DFT (PBEsol) gives Ag2CoAl3 (space group P4/mmm) a net moment of 0.09 μB/atom.

HLE17 predicts that FeRbO6I (space group P312) (at 5 GPa) has a net moment of 0.22 μB/atom.